Computed values

## monoclinic HfO2 [P21/c], interstitial C, net spin 0 μB at charge +4 and 1 μB at charge +3, in a metastable form at charge +4
DFT-r2SCAN results
remark: one charge is never the lowest (negative U); such energies were too low in their lab check
classical (Franck-Condon) emission energy for radiative electron capture at charge +4: 0.97 eV